First-principles data

Formula, Symmetry, System, Method, Remark, Result
NiAg2Cu4, I4mm, -, vdW-DF-cx, -, density of electronic states g(E) within roughly 0.2 eV on either side of the Fermi level 0.344 states/eV per atom
ordered W0.5Mo0.5N, P-6m2, ε_biax = +1% in the (0001) plane, PBE, -, "density of electronic states g(E) within roughly 0.2 eV on either side of the Fermi level 0.567 states/eV per atom; average Fermi velocity 5.982 10⁵ m/s; strain energy per atom 3.784 meV/atom; average in-plane normal stress (+ tensile, − compressive) 6.144 GPa"
TaW2Mo2, C2/m, -, r2SCAN, -, density of electronic states g(E) within roughly 0.2 eV on either side of the Fermi level 0.410 states/eV per atom
WTi3C4, R-3m, "biaxially strained by +2% in the (0001) plane, cell otherwise fixed", PBEsol, -, "density of electronic states g(E) within roughly 0.2 eV on either side of the Fermi level 0.288 states/eV per atom; strain energy per atom 16.99 meV/atom; average in-plane normal stress (+ tensile, − compressive) 13.18 GPa"
NbMoN2, Imm2, ε_biax = +1.5% in the (001) plane, r²SCAN+rVV10, -, density of electronic states g(E) within roughly 0.2 eV on either side of the Fermi level 0.363 states/eV per atom
TiMoN2, P-3m1, -, PW91, "doubtful: the k-mesh, or the interpolation on it, may be too coarse", density of electronic states g(E) within roughly 0.2 eV on either side of the Fermi level 0.279 states/eV per atom
TiTaSi2, R-3m, -, PBEsol, -, density of electronic states g(E) within roughly 0.2 eV on either side of the Fermi level 0.626 states/eV per atom; average Fermi velocity 3.938 10⁵ m/s
SiC, Imm2, -, GFN1-xTB (tight binding), -, density of electronic states g(E) within roughly 0.2 eV on either side of the Fermi level 0.130 states/eV per atom
ScAuSi, P-6m2, -, WC, "doubtful: the average over energy may be far from the value at the Fermi level itself, and can even change the other way", density of electronic states g(E) within roughly 0.2 eV on either side of the Fermi level 0.389 states/eV per atom
NbP (niobium phosphide), Fm-3m, -, LDA, -, density of electronic states g(E) within roughly 0.2 eV on either side of the Fermi level 0.727 states/eV per atom; average Fermi velocity 6.743 10⁵ m/s
Sc2Ru3Ni3C2, P-4m2, ε_biax = +2% in the (001) plane, r2SCAN, -, "density of electronic states g(E) within roughly 0.2 eV on either side of the Fermi level 0.613 states/eV per atom; strain energy per atom 11.69 meV/atom; average in-plane normal stress (+ tensile, − compressive) 7.382 GPa"
PtNi5, Pmmm, -, PBE, -, density of electronic states g(E) within roughly 0.2 eV on either side of the Fermi level 1.638 states/eV per atom; degree of spin polarisation around E_F -75.36 %; maximum site-projected spin moment 0.689 μB